{"compound": "FrAgCu2Se2", "space_group": "C2/m", "system": "+2% biaxial strain in the (010) plane", "method": "PBEsol", "calculated lowest direct bandgap [eV]": 1.490}